compound, space group, system, functional, remark, result
CsNaO, P4/nmm, -, DFT (LDA), doubtful: it relaxed to a cell whose proportions differ from the given one's by over 8%, lowest optical phonon at the zone centre (negative if imaginary) 49.12 cm⁻¹
MnCo4Tl2In, Pmmm, -, DFT (r2SCAN), doubtful, formation energy 0.4 eV per atom
ordered In0.25Ga0.5Al0.25As0.25Sb0.75, Cm, -, DFT (r2SCAN), -, formation energy -0.3 eV per atom
Fr3HBrCl, C2/m, -, DFT (r2SCAN), -, electron effective mass 0.44 electron masses
AsTaO4, I4_1/a, -, DFT (PBEsol), without LO-TO splitting, highest zone-center phonon 757 cm⁻¹
Ag2Cu2TiTe4, I-42m, (001) in-plane biaxial strain of +0.75%, hybrid DFT (HSE06), -, lowest optical phonon at the zone centre (negative if imaginary) 43.99 cm⁻¹
HfSnGe2O8, Cmmm, -, r²SCAN0, -, calculated band gap 4.9 eV
ZrCuAg, P4/nmm, -, vdW-DF, -, density of states within about 0.2 eV of the Fermi level 0.504 states/eV per atom